## reduced-density amorphous InGaZnO4 (ρ = 5.53 g cm⁻³), Zn atom (bonded to 4 O; 3.12 Å from the defect) at interstitial H (charge +1; as a hydroxyl; nearest metals Ga at 2.4 Å, Ga at 2.6 Å, Zn at 2.6 Å, Zn at 2.9 Å and Ga at 3.0 Å)
HSE06 on r2SCAN geometries results
remark: such values missed their lab check; a learned potential made the glass
⁶⁷Zn quadrupole coupling constant (C_Q): 35.3 MHz